Calculated properties

SevenNet-0 (machine-learned potential) gives Ag5Cu4 [P-3m1] a lowest zone-center optical phonon frequency (negative if imaginary) of 23.13 cm^-1.

PET-OMat-S (machine-learned potential) gives LaAu2ZnGa [I-4m2] (remark: doubtful: it relaxed to a cell whose proportions differ from the given one's by over 8%) a lowest zone-center optical phonon frequency (negative if imaginary) of 45.65 cm^-1.

PET-OMAD-S+D3(BJ) (machine-learned potential) gives Sn4PtS5Se5 [Cm] a lowest zone-center optical phonon frequency (negative if imaginary) of 34.79 cm^-1.

DFT-PBEsol predicts that MgTi<sub>2</sub>Mo [P4/mmm, no. 123] has a lowest zone-center optical phonon frequency (negative if imaginary) of 130.2 cm^-1.

DFT-PBEsol gives HfTa<sub>2</sub>Al<sub>2</sub> [P4/mbm, no. 127] a lowest zone-center optical phonon frequency (negative if imaginary) of 85.84 cm^-1.

MACE-MPA-0 (machine-learned potential) gives Fe<sub>3</sub>Al<sub>2</sub> [Fdd2, no. 43] a lowest zone-center optical phonon frequency (negative if imaginary) of 43.24 cm^-1.

DFT-PBEsol gives HfNb2Sn [P21/m] a lowest zone-center optical phonon frequency (negative if imaginary) of 40.11 cm^-1.

DFT-PBEsol predicts that Pt<sub>7</sub>Ag<sub>5</sub> [P2/m, no. 10] has a lowest zone-center optical phonon frequency (negative if imaginary) of 73.08 cm^-1.

DFT-PBEsol gives ZrIn<sub>2</sub>Ga [I4/mmm, no. 139] a lowest zone-center optical phonon frequency (negative if imaginary) of 88.14 cm^-1.

PET-MAD-S 1.6+D3(BJ) (machine-learned potential) gives ScBi2SbSe6 [Cm] a lowest zone-center optical phonon frequency (negative if imaginary) of 44.87 cm^-1.

DFT-PBEsol gives Y3Au2Zn [P4/mmm] a lowest zone-center optical phonon frequency (negative if imaginary) of 50.01 cm^-1.

Stillinger-Weber (force field) predicts that Hg<sub>2</sub>ZnSTe<sub>2</sub> [I-4m2, no. 119] has a lowest zone-center optical phonon frequency (negative if imaginary) of 52.17 cm^-1.

DFT-PBEsol gives Pd<sub>3</sub>Ni<sub>4</sub> [R3m, no. 160] a lowest zone-center optical phonon frequency (negative if imaginary) of 53.94 cm^-1.

DFT-PBEsol predicts that Ni<sub>2</sub>InTe [Pbcm, no. 57] has a lowest zone-center optical phonon frequency (negative if imaginary) of 71.50 cm^-1.

DFT-PBEsol predicts that Fe<sub>2</sub>Nb<sub>2</sub>O<sub>7</sub> [C2/m, no. 12] has a lowest zone-center optical phonon frequency (negative if imaginary) of -113.3 cm^-1.

PET-MAD-S 1.6 (machine-learned potential) predicts that Hf<sub>2</sub>MoPd [Fm-3m, no. 225] has a lowest zone-center optical phonon frequency (negative if imaginary) of 137.3 cm^-1.

DFT-PBEsol predicts that VMo<sub>2</sub>CrN<sub>4</sub> [P-6m2, no. 187] has a lowest zone-center optical phonon frequency (negative if imaginary) of 132.6 cm^-1.

DFT-PBEsol predicts that Pb<sub>3</sub>CdSeTe<sub>3</sub> [Cm, no. 8] has a lowest zone-center optical phonon frequency (negative if imaginary) of 33.76 cm^-1.

DFT-PBEsol gives TiWO5 [Cm] a lowest zone-center optical phonon frequency (negative if imaginary) of 82.12 cm^-1.

PET-OMat-S (machine-learned potential) predicts that MgTaGe [P4/nmm, no. 129] has a lowest zone-center optical phonon frequency (negative if imaginary) of 117.3 cm^-1.

DFT-PBEsol predicts that HfSrB2C2 [P-3m1] has a lowest zone-center optical phonon frequency (negative if imaginary) of 133.6 cm^-1.

DFT-PBEsol gives half-Heusler TaCoSn [F-43m] a lowest zone-center optical phonon frequency (negative if imaginary) of 185.0 cm^-1, an average high-frequency dielectric constant of 21.21, an orientationally averaged refractive index in the long-wavelength limit of 4.606 and a birefringence Δn (n<sub>e</sub> − n<sub>o</sub>) of 0.000.

DFT-PBEsol predicts that PbSn<sub>4</sub>Se<sub>5</sub> [C2/m, no. 12] has a lowest zone-center optical phonon frequency (negative if imaginary) of 29.55 cm^-1.

PET-OMAD-S+D3(BJ) (machine-learned potential) predicts that ZrSn<sub>4</sub>S<sub>10</sub> [C2/m, no. 12] has a lowest zone-center optical phonon frequency (negative if imaginary) of 50.42 cm^-1.